## CuTi₂O₁₀P₂ (001) surface [P2₁/c, No. 14], Ti termination above O
r2SCAN results
outward relaxation of surface Ti atoms relative to the slab center: -0.23 angstrom

## Ga₂Cu₂TeS₃ [C2, No. 5], magnesium-on-copper substitution
r2SCAN with HSE06 band edges results
remark: further charges may be stable
(+/−) CTL above the VBM: 1.69 eV
(+/−) CTL below the CBM: 0.08 eV

## Pt₃In₀.₅Zr₀.₅ [Pm3̄m, No. 221], randomly mixed alloy
r2SCAN results
alloy formation energy relative to the end members: -37.1 meV atom⁻¹
interaction parameter of mixing Ω_mix: -0.593 eV per shared site
ρ: 17.62 g/cc
(V − V_Vegard)/V_Vegard: 0.0 %

## InYBa₂Te₅ (100) surface [Cmc2₁, No. 36], half a plane of InYBa2Te5 termination above InYBa2Te5, from the bulk band edges
r2SCAN+rVV10 results
ionization potential (IP): 4.78 eV

## BaSn₂O₄H₂ (101̄) surface [P2₁/m, No. 11], H (out of OH) termination above O (out of OH) and H
r2SCAN+rVV10 results
directionally averaged tensile surface stress: 0.3 N/m

## RhNb (001) surface [P2/m, No. 10], RhNb termination above RhNb
r2SCAN results
vacuum work function: 4.51 eV

## ZnSrO₂ [Pnma, No. 62], zinc interstitial
r2SCAN with HSE06 band edges results
(2+/0) CTL above the VBM: 2.96 eV
(2+/0) CTL below the CBM: 0.88 eV

## AlZn₂O₂N [Cmc2₁, No. 36], cobalt-on-zinc substitution
r2SCAN with HSE06 band edges results
remark: further charges may be stable
emission bandwidth at 300 K for electron capture by a center of charge +1: 0.57 eV